Ba₃Tm₂O₅F₂ in I4/mmm, no. 139; r2SCAN; shortest Tm–O distance 2.11 Å; shortest Tm–F distance 2.42 Å; shortest Ba–O distance 2.68 Å
In₃Ga₁₂Al in P4/mmm, no. 123; r2SCAN; L* 96; CIELAB a* (+ red, − green) 0.00; b* 0.00; CIELAB chroma 0.00
Ti₆GaC in R3̄, no. 148; r2SCAN (remark: metallic, and in good metals electrons carry most of the heat); Pugh's ductility index (B/G) 2.10; longitudinal wave velocity 6.52 km/s; vt 3.52 km/s; average acoustic velocity 3.93 km/s; characteristic Debye temperature Θ 469 K; minimum lattice thermal conductivity 1.2 W/(m K)
La₃N₂Br₃ in Cmcm, no. 63; r²SCAN+rVV10; distance to the convex hull 78 meV per atom; crystal binding energy relative to isolated atoms 5.39 eV atom⁻¹; D_calc 5.80 g/cm³
Ba2Pt3CuSn4 in P-4m2; r2SCAN; product of resistivity and electron mean free path along the least favourable axis 32.8 ×10⁻¹⁶ Ω m²
Sr₂GaSnS₅ in Cmc2₁, no. 36; r2SCAN; calculated band-gap energy 0.0 eV
Sc₂Ni₃Zn in P6₃/mmc, no. 194; r2SCAN; average Sc Bader charge 1.49 e; average Ni Bader charge -0.86 e; average Zn Bader charge -0.39 e
BaBeH4 in P42/nmc; r²SCAN shifted to the HSE06 gap; long-wavelength limit of the optical refractive index n∞ 1.84; high-frequency dielectric constant 3.38; optical constant n at 589 nm 1.89; long-wavelength birefringence 0.004; refractive-index anisotropy at 589 nm 0.002; νd 24
Li₂TaNbO₄ in P6̄m2, no. 187; r2SCAN; heat of formation -2.6 eV atom⁻¹
C₂₄H₂₆N₄ in P1̄, no. 2; r²SCAN+rVV10; DOS effective mass md* of the conduction band 11 m_e; conduction band effective density of states Nc at 300 K 9.4e+20 cm⁻³; gap to the next-higher conduction band 0.77 eV; hole effective mass mp* 28 m_e; m*_DOS,h 16 m_e; effective valence band density of states (300 K) 1.6e+21 cm⁻³
Ca₃AuN in Pm3̄m, no. 221; r2SCAN; real dielectric function ε1(633 nm) 0.11; optical dielectric constant (imaginary part, 633 nm) 2.5
Mn₃Sb(PO₄)₄ in Pm, no. 6; r²SCAN+U; average QTAIM atomic volume of Mn 9.7 Å^3; average QTAIM atomic volume of Sb 9.5 Å^3; average QTAIM atomic volume of P 2.8 Å^3; average QTAIM atomic volume of O 14.8 Å^3
Au₄ZnIn₂Sn₃ in P3m1, no. 156; r2SCAN; optical absorption per unit volume of a small spherical particle in water between 400 and 700 nm 9.9 μm²/μm³; optical absorption per unit volume of a small spherical particle in water between 700 and 1350 nm 2.5 μm²/μm³
Nb₃V₈W in P3m1, no. 156; r2SCAN; calculated band-gap energy 0.0 eV
gillardite (Cu₃Ni(OH)₆Cl₂); r²SCAN+U; Weiss temperature -26 K
Ti2Pd9Te in P4/mmm; r2SCAN; product of resistivity and electron mean free path along the least favourable axis 41.1 ×10⁻¹⁶ Ω m²
Y₂MnPt₇P₃ in I4̄m2, no. 119; r2SCAN; average Y Bader charge 1.88 e; average Mn Bader charge 1.11 e; average Pt Bader charge -0.63 e; average P Bader charge -0.16 e
CdSe in Fm-3m; r2SCAN; incompressibility 70 GPa; vs lab value: bulk modulus 74 GPa (6-coordinate, high-pressure phase)
Ba₃SrIn₂ in Pmc2₁, no. 26; r2SCAN; heat of formation -0.4 eV atom⁻¹
PaHICl in R3m, no. 160; r²SCAN+rVV10; abs(m_spin) on Pa (SOC) 1.10 μ_B; net μ_spin (SOC) 1.94 μB per formula unit
Na₂MgSiO₄ in Pc, no. 7; r²SCAN shifted to the HSE06 gap; direct optical absorption onset E_onset at 1 μm⁻¹ 6.51 eV; calculated excess of the optical onset over the energy gap 0.87 eV; direct optical absorption onset E_onset at 10 μm⁻¹ 6.93 eV; coefficient of direct absorption for 589 nm light 0.00 per μm; ideal solar cell efficiency η (thickness L = 0.5 μm, direct absorption) 0.0 %
V₆MnAl in Pm3̄, no. 200; r2SCAN; NN V–V separation 2.31 Å; shortest V–Mn distance 2.64 Å; shortest V–Al distance 2.66 Å
SrIn₂Cl₄ in C2/m, no. 12; r²SCAN+rVV10 shifted to the HSE06 gap; refractive index (589 nm, 11° from c) 1.97; refractive index along the b axis at 589 nm 2.00; n(589 nm) at 16° from the a axis 2.11
orthorhombic BaBr2 in Pnma; r²SCAN+rVV10 shifted to the HSE06 gap; real part of the refractive index for E ∥ a at 589 nm 1.91; refractive index along the b axis at 589 nm 1.91; refractive index at 589 nm for light polarized along c 1.92; vs lab value: refractive index 1.75 (single value), refractive index 1.75 (orthorhombic, at 589 nm)